DFT results

Q: What does DFT (r2SCAN) give for a tetragonal KCo$_2$Ge$_2$(001) slab (I4/mmm)?
A: The work function Φ is 1.3 eV.

Q: What does DFT (r2SCAN) give for the (001) surface of PdPtSe2 (Pmmm)?
A: The work function Φ is 5.1 eV.

Q: What does DFT (r2SCAN) give for an orthorhombic Hf$_2$TiPt$_3$Zn$_3$(041) slab (Cmcm)?
A: The work function Φ is 3.7 eV.

Task: estimate the DFT (r2SCAN) result for a tetragonal Th$_3$RuAsO$_5$(103) slab (P4/nmm).
Answer: work function Φ 3.0 eV